First-principles data

We ran r2SCAN+rVV10 on the reaction Ru(EtCp)2 → C14H17Ru* + H* (by C-H scission; Ru(EtCp)2 = bis(ethylcyclopentadienyl)ruthenium) at a full inhibitor layer of CF3C2H4SH (bound by CF3C2H4SH → C3H4SF3* + ½ H2; 5.7 per nm²), less one molecule per cell, on clean Ru(0001) surface (cell footprint 1.57 nm²) (remark: the reference layer relaxed to a lower form) and found that its Bader net atomic charge of the reacting Ru at the saddle point is 0.11 e, its Bader net atomic charge of the reacting C at the saddle point is -0.17 e and its Bader net atomic charge of the reacting H at the saddle point is -0.06 e.